LDA gives a 2D slab of HfPtS₄ [No. 10] (2-layer slab) an electron affinity of 5.41 eV.